Ag$_3$InGa$_2$Se$_6$ (No. 82) by r2SCAN+rVV10 → bulk modulus K 57 GPa
Ge7F16 (Cc) by HSE06 → calculated E$_g$^dir 5.79 eV, calculated band gap in the presence of spin-orbit coupling 5.79 eV
Pt5Se4 (P21/c), (10-2) surface by r2SCAN → surface energy σ 0.66 J/m^2
SrPt5 (P6/mmm) by r2SCAN → bulk modulus K 176 GPa
Zr2AlN (P63/mmc), (10-10) surface by the study of adsorption in BEEF-vdW (on RPBE's structures) → BEEF-vdW ensemble uncertainty in the O adsorption energy 0.37 eV
calcium ruthenium trioxide (No. 62), He in an interstitial position ($\mathrm{He_{i}}$) by r2SCAN → net cell magnetic moment change ΔM for one added He atom 0.00 Bohr magnetons
SrPt$_2$Bi$_2$ (No. 11) by r2SCAN → shear modulus μ 18 GPa, Young's modulus (Y) 50 GPa
Al$_5$Si(010) slab (No. 65) by r2SCAN → surface energy σ 0.94 J/m^2
MnIr$_2$(511) slab (No. 65) by r2SCAN → work function 4.83 eV
Mg$_2$ZnAs$_2$ (No. 156) by r2SCAN+rVV10 → shear modulus μ 32 GPa, Young's modulus (Y) 83 GPa
MgZnS2 (Pmn21) by DD-RSH-CAM → calculated DD-RSH-CAM band gap 4.79 eV
Bi2PdO4 (P4/ncc) by G0W0 with spin-orbit coupling → calculated energy band gap 1.19 eV
Cu$_2$GaAlSe$_2$S$_2$ (No. 5) by HISS → calculated E$_g$ (HISS) 2.72 eV, calculated E$_g$^dir − E$_g$ (HISS) 0.00 eV
CsKPb$_2$Cl$_6$ (No. 38) by r2SCAN+rVV10 → density 3.93 g/cm3, formation energy with respect to competing phases 50 meV atom⁻¹, cohesive energy 3.35 eV atom⁻¹
KCuZrS3 (Cmcm) by r2SCAN → density 3.71 g/cm3, formation energy with respect to competing phases -73 meV atom⁻¹, cohesive energy 4.71 eV atom⁻¹
nickel(II) niobate (No. 60) by r2SCAN+U → shear modulus μ 76 GPa, Young's modulus (Y) 199 GPa
Ag$_{18}$ZnN$_6$Se$_5$O$_{18}$ (No. 1) by r2SCAN (remark: the magnetic order is undecided) → largest local moment 0.99 Bohr magnetons, saturation magnetisation μ_0M_s 0.00 T, min(E$_{non}$-FM) − E$_{FM}$ -1 meV per magnetic atom
Rh4SiAs3 (Pm) by r2SCAN → density 9.11 g/cm3, formation energy with respect to competing phases 30 meV atom⁻¹, cohesive energy 5.00 eV atom⁻¹, N(E$_F$) 0.36 per eV per atom
ZrSiTe (P4/nmm), (001) surface by r2SCAN+D4 → work function 4.85 eV
ordered CdSe$_{0.2}$S$_{0.8}$(11$\bar{2}$0) slab (No. 160) by r2SCAN+rVV10 → E$_{vac}$ − E$_{VBM}$ 6.15 eV
ordered TiGe$_{1.5}$Si$_{0.5}$ (No. 20), compare: mixture by LDA against the same mixture relaxed again → formation energy with respect to competing phases (LDA) -26 meV atom⁻¹
Cs3Bi2I6Br3 (P-3m1), (0001) surface by r2SCAN+rVV10 → surface energy σ 0.11 J/m^2
Sr$_2$Pd$_3$Sb$_3$(112) slab (No. 71) by r2SCAN → surface energy σ 0.77 J/m^2
Ca$_8$Mg$_8$(NO$_4$)(AsO$_4$)$_7$F$_8$ (No. 5) by r2SCAN → density 3.73 g/cm3, formation energy with respect to competing phases 30 meV atom⁻¹, cohesive energy 5.02 eV atom⁻¹
TaWB(010) slab (No. 8) by r2SCAN → non-dissociative H$_2$O adsorption energy with the r2SCAN functional -0.84 eV
Bi2OSe2 (P4/nmm), (001) surface, atoms: as cut by HSE06, as a correction to r2SCAN+rVV10 → ionization energy I from DFT-HSE06 5.32 eV, HSE06 electron affinity 4.30 eV
D03 Ta$_3$W (No. 225), single molybdenum impurity atom by r2SCAN → molybdenum heat of solution -0.49 eV, solution enthalpy ΔH$_{sol}$ of Mo at the solid solubility limit -0.03 eV, relaxation volume of the Mo solute -2.5 Å3
In$_6$ReO$_{12}$ (No. 148) by r2SCAN → calculated E$_g$^dir 0.49 eV
SrCa$_3$Ti$_8$F$_{40}$ (No. 8) by PBE0 → mean atomic volume 16.2 A^3/atom
NdMn$_3$V$_4$O$_{12}$(110) slab (No. 204) by r2SCAN → surface energy σ 1.41 J/m^2
Co$_2$VGe (No. 225) by r2SCAN → density 8.55 g/cm3, formation energy with respect to competing phases 37 meV atom⁻¹, cohesive energy 4.74 eV atom⁻¹, N(E$_F$) 0.73 per eV per atom
Sc$_2$Ni$_3$Si (No. 194) by r2SCAN → elongation of the equilibrium morphology 1, flatness of the Wulff polyhedron 1.1, area fraction of the dominant facet family in the Wulff shape 39 %, area-weighted mean surface energy from the Wulff construction 1.955 J/m^2, formation energy of a 5 nm nanoparticle -0.529 eV atom⁻¹, Wadell sphericity of the Wulff polyhedron 0.97